Computed values

crystal; space group; case; theory; remark; E_vac − E_F [eV]
WTiO4; Cmmm; (010) surface, 10.4 Å film; DFT (LDA); -; 5.11
palladium ditelluride; -; (10-10)-cut slab, ~11 Å thick; DFT (PBEsol); -; 4.91
CoMnTi2(110) surface; P4/mmm; 8.3 Å thin film; DFT (PBEsol); doubtful; 4.54
SnWO4(100) surface; Cmmm; 10.2 Å thin film; DFT (PBEsol); -; 5.18
InBNSb(11-20) surface; R3m; 7.2 Å thin film; DFT (r2SCAN); -; 4.49
RuAs; Pnma; (001) surface, 6.3 Å film; DFT (r2SCAN); -; 5.06
Ta3Hf(010) surface; Cmmm; 9.5 Å thin film; DFT (LDA); -; 4.64
L12 Ni3Pt(111) surface; -; 6.3 Å thin film; DFT (r2SCAN); -; 4.84
NiRhAs(100) surface; P4/nmm; 8.9 Å thin film; DFT (PBE); -; 4.85
Nb2Cr2CN; P4mm; (110) surface, 4.3 Å film; DFT (PBEsol); doubtful; 4.08
WGeSi; -; (110)-cut slab, approximately 9 Å thick, with Sn on the outermost Ge sites; DFT (PBE); -; 4.40
silver; -; (0001)-cut slab, approximately 7 Å thick, with Au on the outermost Ag sites; DFT (PBE); -; 5.00